{"formula": "LiP", "sg": "P21/c", "xc": "HSEsol", "theoretical band gap [eV]": 1.44}
{"formula": "ScCo₄Al₃", "sg": "#123", "case": "neutral vacant Al site (Va(Al)) (site 3 of 3), supercell of 32 atoms", "xc": "r2SCAN", "density of states within about 0.4 eV of the Fermi level [states/eV per atom]": 0.346}
{"formula": "Sc5Ir4Ga", "sg": "P4/mmm", "xc": "PBEsol", "lattice constant a [Å]": 3.209, "lattice constant c [Å]": 16.12}
{"formula": "InGa3AsSb3", "sg": "R3m", "case": "(11-20) surface, 4.3 Å film", "xc": "r2SCAN", "surface energy [J/m2]": 0.39}